Calculations on an O atom (neighbours Ga at 1.81 Å (which has 4 O), Ga at 1.86 Å (4 O); 3.0 Å from the defect) at interstitial H (charge -1; as H on metal; nearest metals In at 1.8 Å, Zn at 1.9 Å, Ga at 2.3 Å, In at 2.6 Å and In at 3.5 Å) in a-InGaZnO (In:Ga:Zn = 2:3:1) with LAK on r2SCAN geometries (remark: such values missed their lab check; a learned potential made the glass; usually not the lowest form at this charge; includes a lasting rearrangement of the glass) yield a quadrupole coupling C_Q of ¹⁷O of -4.04 MHz and a field-gradient asymmetry η of 0.83.
Calculations on an O atom (bonded to 3 In and 1 Ga at 1.91 to 2.30 Å) in amorphous indium-gallium oxide (2:1 In:Ga) (undefected host, quenched structure no. 5) with HSE06 on r2SCAN geometries (remark: such values missed their lab check; a learned potential made the glass) yield a quadrupole coupling C_Q of ¹⁷O of -3.62 MHz.
Calculations on an O atom (bonded to 1 In and 2 Ga; 2.79 Å from the defect) at an O vacancy holding one H (charge -1; as H on metal; the missing O was bonded to 2 In and 2 Ga; nearest metals Ga at 1.6 Å, Ga at 1.7 Å, In at 2.5 Å, In at 2.9 Å and In at 3.5 Å) in a-InGaZnO (In:Ga:Zn = 3:2:1) with HSE06 on r2SCAN geometries (remark: such values missed their lab check; a learned potential made the glass; metals trap two of the electrons, and in HSE06 such forms are almost never as stable as charge +1; includes a lasting rearrangement of the glass) yield a quadrupole coupling C_Q of ¹⁷O of 4.71 MHz.
With HSE06 on r2SCAN geometries, we obtain for an O atom (bonded to 1 In and 3 Zn; 3.87 Å from the defect) at an O vacancy (charge 0; the missing O was bonded to 1 In and 3 Zn; nearest metals In at 1.5 Å, Zn at 1.9 Å, Zn at 2.2 Å, Zn at 2.9 Å and Zn at 3.3 Å) in amorphous indium-zinc oxide (1:1 In:Zn) (remark: such values missed their lab check; a learned potential made the glass; the sign means little, as η is near 1) a quadrupole coupling C_Q of ¹⁷O of 3.05 MHz.
Calculations on an O atom (bonded to 1 In and 3 Ga at 1.97 to 2.51 Å) in amorphous In-Ga oxide (In:Ga = 1:1) (defect-free, quenched sample 8) with DFT (r2SCAN) (remark: such values missed their lab check; a learned potential made the glass) yield a quadrupole coupling C_Q of ¹⁷O of 3.98 MHz and a field-gradient asymmetry η of 0.88.
With HSE06 on r2SCAN geometries, we obtain for an O atom (bonded to 3 In and 1 Zn; 2.67 Å from the defect) at an O vacancy (charge 0; the missing O was bonded to 3 In and 1 Zn; nearest metals In at 1.8 Å, In at 2.1 Å, Zn at 2.4 Å, In at 2.4 Å and Ga at 2.9 Å) in a-InGaZnO (In:Ga:Zn = 3:1:1) (remark: such values missed their lab check; a learned potential made the glass) a quadrupole coupling C_Q of ¹⁷O of 1.77 MHz.
Calculations on an O atom (bonded to 1 Ga and 3 Zn; 2.87 Å from the defect) at interstitial H (charge -1; as a hydroxyl; nearest metals Ga at 2.3 Å, Zn at 2.4 Å, Zn at 2.6 Å, Zn at 2.7 Å and Zn at 3.0 Å) in amorphous gallium-zinc oxide (1:2 Ga:Zn) with HSE06 on r2SCAN geometries (remark: such values missed their lab check; a learned potential made the glass; metals trap two of the electrons, and in HSE06 such forms are almost never as stable as charge +1; includes a lasting rearrangement of the glass) yield a quadrupole coupling C_Q of ¹⁷O of -3.23 MHz.
With DFT (r2SCAN), we obtain for an O atom (bonded to 1 In and 2 Ga; 2.84 Å from the defect) at interstitial H (charge -1; as a hydroxyl; nearest metals Ga at 2.4 Å, Ga at 2.7 Å, In at 2.8 Å, In at 3.0 Å and Ga at 3.1 Å) in a-InGaZnO (In:Ga:Zn = 1:4:1) (remark: such values missed their lab check; a learned potential made the glass; metals trap two of the electrons, and in HSE06 such forms are almost never as stable as charge +1) a quadrupole coupling C_Q of ¹⁷O of 4.15 MHz and a field-gradient asymmetry η of 0.23.
With HSE06 on r2SCAN geometries, we obtain for an O atom (bonded to 1 In, 1 Ga and 1 Zn; 3.10 Å from the defect) at an O vacancy holding one H (charge -1; as H on metal; the missing O was bonded to 1 In, 1 Ga and 1 Zn; nearest metals Zn at 1.7 Å, Ga at 1.7 Å, In at 2.3 Å, In at 2.8 Å and Zn at 3.2 Å) in amorphous In-Ga-Zn oxide (In:Ga:Zn = 2:1:3) (remark: such values missed their lab check; a learned potential made the glass; it may ionize in a larger cell; metals trap two of the electrons, and in HSE06 such forms are almost never as stable as charge +1; the sign means little, as η is near 1) a quadrupole coupling C_Q of ¹⁷O of 5.83 MHz.
With HSE06 on r2SCAN geometries, we obtain for an O atom (bonded to 2 Ga and 1 Zn at 1.83 to 1.98 Å) in amorphous gallium-zinc oxide (2:1 Ga:Zn) (undefected host, quenched structure no. 4) (remark: such values missed their lab check; a learned potential made the glass) a quadrupole coupling C_Q of ¹⁷O of 5.08 MHz.
Calculations on an O atom (bonded to 1 In and 3 Zn at 1.96 to 2.12 Å) in amorphous In-Zn oxide (In:Zn = 1:5) (defect-free, quenched sample 5) with DFT (r2SCAN) (remark: such values missed their lab check; a learned potential made the glass) yield a quadrupole coupling C_Q of ¹⁷O of 1.96 MHz and a field-gradient asymmetry η of 0.87.
Calculations on an O atom (bonded to 4 In; 3.62 Å from the defect) at an O vacancy holding one H (charge +1; as H on metal; the missing O was bonded to 3 In and 1 Ga; nearest metals Ga at 1.9 Å, In at 2.3 Å, In at 2.5 Å, In at 2.8 Å and In at 3.5 Å) in a-InGaZnO (In:Ga:Zn = 10:1:1) with HSE06 on r2SCAN geometries (remark: such values missed their lab check; a learned potential made the glass) yield a quadrupole coupling C_Q of ¹⁷O of 3.44 MHz.
With DFT (r2SCAN), we obtain for an O atom (bonded to 3 In and 1 Zn; 2.98 Å from the defect) at interstitial H (charge -1; as a hydroxyl; nearest metals Zn at 2.4 Å, In at 2.6 Å, In at 2.9 Å, In at 3.0 Å and In at 3.0 Å) in amorphous indium-zinc oxide (5:1 In:Zn) (remark: such values missed their lab check; a learned potential made the glass; the structure isn't a minimum in HSE06; it may ionize in a larger cell; metals trap two of the electrons, and in HSE06 such forms are almost never as stable as charge +1; includes a lasting rearrangement of the glass) a quadrupole coupling C_Q of ¹⁷O of 2.50 MHz and a field-gradient asymmetry η of 0.43.
Calculations on an O atom (bonded to 1 In and 2 Zn; to 2 In and 2 Zn without the defect; 3.45 Å from the defect) at an O vacancy with one H 3.7 Å away (charge -1; as H on metal; the missing O was bonded to 1 In and 2 Zn; the metals nearest to the vacant site are Zn at 1.7 Å, In at 1.8 Å, Zn at 1.8 Å, Zn at 3.0 Å and In at 3.4 Å) in amorphous indium-zinc oxide (2:1 In:Zn) with DFT (r2SCAN) (remark: such values missed their lab check; a learned potential made the glass; it may ionize in a larger cell; metals trap two of the electrons, and in HSE06 such forms are almost never as stable as charge +1) yield a quadrupole coupling C_Q of ¹⁷O of 5.37 MHz and a field-gradient asymmetry η of 0.85.
With DFT (r2SCAN), we obtain for an O atom (bonded to 3 In and 1 Zn at 1.98 to 2.26 Å) in amorphous indium-zinc oxide (1:2 In:Zn) (undefected host, quenched structure no. 3) (remark: such values missed their lab check; a learned potential made the glass) a quadrupole coupling C_Q of ¹⁷O of -2.44 MHz and a field-gradient asymmetry η of 0.39.
With LAK on r2SCAN geometries, we obtain for an O atom (bonded to 4 In; 3.40 Å from the defect) at interstitial H (charge +1; as a hydroxyl; nearest metals In at 2.5 Å, In at 2.6 Å, Ga at 2.9 Å, In at 3.2 Å and In at 3.5 Å) in low-density non-crystalline InGaZnO$_{4}$ (mass density 5.53 g/cm³) (remark: such values missed their lab check; a learned potential made the glass) a quadrupole coupling C_Q of ¹⁷O of 3.24 MHz.
With HSE06 on r2SCAN geometries, we obtain for an O atom (bonded to 2 Ga and 1 Zn; 3.13 Å from the defect) at interstitial H (charge +1; as a hydroxyl; nearest metals Ga at 2.4 Å, Zn at 2.6 Å, Ga at 2.7 Å, Zn at 2.9 Å and Ga at 3.1 Å) in amorphous gallium-zinc oxide (1:1 Ga:Zn) (remark: such values missed their lab check; a learned potential made the glass) a quadrupole coupling C_Q of ¹⁷O of 5.17 MHz.
With DFT (r2SCAN), we obtain for an O atom (bonded to 2 Ga and 1 Zn; 3.13 Å from the defect) at an O vacancy holding two H (charge +2; as one H on metal and a hydroxyl; the missing O was bonded to 2 In, 1 Ga and 1 Zn; nearest metals Zn at 2.0 Å, In at 2.2 Å, In at 2.3 Å, Ga at 2.5 Å and In at 3.4 Å) in a-InGaZnO (In:Ga:Zn = 1:2:1) (remark: such values missed their lab check; a learned potential made the glass) a quadrupole coupling C_Q of ¹⁷O of 4.70 MHz and a field-gradient asymmetry η of 0.67.
Calculations on an O atom (bonded to 3 Ga; 3.66 Å from the defect) at an O vacancy holding one H (charge +1; as H on metal; the missing O was bonded to 3 Ga; nearest metals Ga at 1.7 Å, Ga at 2.7 Å, Ga at 2.8 Å, Ga at 3.1 Å and Ga at 3.4 Å) in amorphous gallium-zinc oxide (5:1 Ga:Zn) with HSE06 on r2SCAN geometries (remark: such values missed their lab check; a learned potential made the glass) yield a quadrupole coupling C_Q of ¹⁷O of 5.10 MHz.
Calculations on an O atom (bonded to 3 Ga; 2.31 Å from the defect) at an O vacancy (charge +2; the missing O was bonded to 4 Ga; nearest metals Ga at 2.1 Å, Ga at 2.3 Å, Ga at 2.4 Å, Ga at 2.7 Å and Ga at 3.1 Å) in amorphous In-Ga oxide (In:Ga = 1:5) with DFT (r2SCAN) (remark: such values missed their lab check; a learned potential made the glass; includes a lasting rearrangement of the glass) yield a quadrupole coupling C_Q of ¹⁷O of 6.24 MHz and a field-gradient asymmetry η of 0.39.
Calculations on an O atom (bonded to 3 Ga; 3.67 Å from the defect) at interstitial H (charge +1; as a hydroxyl; nearest metals Ga at 2.5 Å, Ga at 2.5 Å, Ga at 2.7 Å, Ga at 2.9 Å and Ga at 3.1 Å) in amorphous Ga$_{2}$O$_{3}$ (a-Ga$_{2}$O$_{3}$) with HSE06 on r2SCAN geometries (remark: such values missed their lab check; a learned potential made the glass) yield a quadrupole coupling C_Q of ¹⁷O of 6.00 MHz.
With LAK on r2SCAN geometries, we obtain for an O atom (bonded to 2 Ga and 1 Zn; 3.88 Å from the defect) at interstitial H (charge +1; as a hydroxyl; nearest metals Zn at 2.5 Å, Zn at 2.6 Å, Zn at 2.6 Å, Zn at 2.7 Å and Zn at 2.7 Å) in amorphous gallium-zinc oxide (1:5 Ga:Zn) (remark: such values missed their lab check; a learned potential made the glass; includes a lasting rearrangement of the glass) a quadrupole coupling C_Q of ¹⁷O of 5.63 MHz.
With DFT (r2SCAN), we obtain for an O atom (bonded to 1 In and 2 Ga; 3.49 Å from the defect) at interstitial H (charge -1; as H on metal; nearest metals In at 1.8 Å, In at 2.0 Å, Ga at 2.7 Å, Ga at 2.9 Å and Ga at 3.0 Å) in amorphous indium-gallium oxide (1:2 In:Ga) (remark: such values missed their lab check; a learned potential made the glass; usually not the lowest form at this charge) a quadrupole coupling C_Q of ¹⁷O of -4.59 MHz and a field-gradient asymmetry η of 0.58.
With LAK on r2SCAN geometries, we obtain for an O atom (bonded to 4 In; 3.75 Å from the defect) at interstitial H (charge -1; as a hydroxyl; nearest metals In at 2.5 Å, In at 2.7 Å, In at 2.8 Å, In at 3.2 Å and In at 3.3 Å) in amorphous In-Ga-Zn oxide (In:Ga:Zn = 4:1:1) (remark: such values missed their lab check; a learned potential made the glass; metals trap two of the electrons, and in HSE06 such forms are almost never as stable as charge +1; includes a lasting rearrangement of the glass) a quadrupole coupling C_Q of ¹⁷O of 1.24 MHz.